DFT results

- Ag₃V₂F₁₄ (space group C2/m, No. 12): r2SCAN+U (remark: the magnetic order is undecided) maximum atomic magnetic moment μ_max 0.33 Bohr magnetons, μ_0M 0.03 T, magnitude of the spin polarization at the Fermi level 99 %, energy by which FM order is favored over the best competing order 1 meV per magnetic atom
- Hf2HgS (space group R-3m): r2SCAN magnetic moment per atom 0.00 μB per atom
- CuZn2Al (space group R-3m): r2SCAN cell volume per atom 13.9 Å^3/atom
- PrAg₄Ge (space group R3m, No. 160): r2SCAN cell volume per atom 20.1 Å^3/atom
- RePtB2 (space group R-3m): PBE cell volume per atom 11.1 Å^3/atom
- Zr₂GeO₆ (space group P-1, No. 2): PBE magnetic moment per atom 0.00 μB per atom
- CaEuP₂ (space group P-62m, No. 189): r2SCAN+rVV10 E_form -1.30 eV atom⁻¹
- CaLaPb (space group Pnma, No. 62): r2SCAN density 6.33 g/cm3, cohesive energy (E_coh) 3.60 eV atom⁻¹